Calculated properties

formula; space group; case; theory; remark; result
As2Sb2TiZr3; P3m1; hafnium substituting for zirconium (Hf_Zr) (site 2 of 3), 1/12 substitution; r2SCAN; -; "a 3.890 Å; c-axis lattice parameter 13.15 Å; mean distance between the dopant and its 6 nearest neighbours 2.798 Å; lattice volume change on a per-atom basis -0.197 %"
CoNi3; P-6m2; (11-20) surface, 3.7 Å film; HSEsol; doubtful: the cells may be in different spin or electronic states, so their differences needn't come from the stated change; work function Φ 4.33 eV
Au2TiZn2; Cmcm; (001) surface, slab thickness = 8.6 Å; HSEsol; -; density of states N(E) averaged over approximately EF ± 0.2 eV 0.445 states/eV per atom
MoPdV2; P4/mmm; -; HSE12s+SOC; -; "density of states N(E) averaged over approximately EF ± 0.2 eV 0.970 states/eV per atom; mean Fermi speed 2.973 10⁵ m/s"
FePt4Rh5; P4/mmm; -; vdW-DF-cx; not the ground state; net spin moment 0.22 μB/atom
Pb3S2Te3Zn2; Cm; (010) surface, slab thickness = 8.2 Å; r2SCAN; -; surface energy per unit area 0.26 J m-2
CaMgY2; P4/mmm; -; r2SCAN+SOC; -; atomic volume 32.8 Å^3/atom
BeCdHgTe3; Cm; (010) surface, slab thickness = 4.3 Å; HSE06; -; calculated min. direct gap 2.656 eV